Simulation summary

According to HSE06, Cu2ZnSiSe3S [Cm] has an E_form of -0.6 eV/atom.
According to r2SCAN, Hf7Ta [P-6m2] (no spin) has an E_form of 0.1 eV/atom.
According to r2SCAN, Zr3Tc2Al [P-3m1] has an E_form of -0.5 eV/atom.
At the r2SCAN level, hexagonal ZrCoSn [P-62m, #189] shows an E_form of -0.4 eV/atom.